Simulation summary

* AlN(10-10) with NH2 and H coadsorbed one per site on all first-layer Al and N atoms respectively, band of the antisymmetric N-H stretch of weakly hydrogen-bonded NH2 bonded to Al and Hf (one mode per cell) at the reacting site after the step N-H* + Hf(NMe2)4 → N-Hf(NMe2)3* + HNMe2, 0.9 nm² cell: rev-vdW-DF2 (remark: not checked against measurements; the product may have lower forms) per-cell infrared absorption intensity for light polarized normal to the surface 1.5 km/mol